crystal & case & method & remark & transition-state energy (relative to the separated reactants) [eV] & activation barrier (from the adsorbed state) [eV] & reaction energy (from the separated reactants to the adsorbed products) [eV] \\
\hline
amorphous SiO2 with 4.1 OH per nm² & reaction O-[C4H12NSi]* + MoF6 → O-MoF5* + [C4H12NSi]F at a full inhibitor layer of bis(dimethylamino)dimethylsilane (bound by SiMe2(NMe2)2 + H* → SiC4H12N* + C2H7N; 2.1 per nm²), 1.45 nm² cell & optB88-vdW//r2SCAN+rVV10 & not checked against measurements; one patch of a glass that a learned potential made; the slab has a lower form & 1.28 & 2.10 & -0.05 \\